Simulation summary

When intermetallic Nb$_{3}$Ru in #225 is calculated with r2SCAN meta-GGA, the λ$_{ep}$ is 0.298 and the electronic mean free path ℓ at 300 K is 11.46 nm.
We ran r2SCAN meta-GGA on intermetallic Mg$_{2}$NbPd$_{3}$ in #123 (remark: doubtful) and found that its λ$_{ep}$ is 0.402.
When intermetallic Mg$_{2}$Cu$_{3}$Zn$_{3}$ in #38 is calculated with r2SCAN meta-GGA, the λ$_{ep}$ is 0.234 and the electronic mean free path ℓ at 300 K is 20.12 nm.
When Ni2ZnGe in Fm-3m is calculated with DFT (PBEsol), the λ$_{ep}$ is 0.671 and the electronic mean free path ℓ at 300 K is 5.498 nm.
We ran r2SCAN meta-GGA on C54 TiSi$_{2}$ (+1.6% biaxial strain in (100), no Poisson relaxation) and found that its λ$_{ep}$ is 0.328 and its electronic mean free path ℓ at 300 K is 10.46 nm.
When lanthanum palladium silicide (La$_{2}$PdSi) in #38 (in the La$_{2}$CuSi lattice) is calculated with r2SCAN meta-GGA, the λ$_{ep}$ is 0.779 and the electronic mean free path ℓ at 300 K is 2.407 nm.
We ran r2SCAN meta-GGA on SrZn2 in Cmmm (remark: doubtful: the cell's symmetry or starting geometry may have kept it from a lower structure) and found that its λ$_{ep}$ is 0.530 and its electronic mean free path ℓ at 300 K is 6.405 nm.
We ran r2SCAN meta-GGA on intermetallic Hf$_{2}$MoAu in #225 and found that its λ$_{ep}$ is 0.414 and its electronic mean free path ℓ at 300 K is 5.309 nm.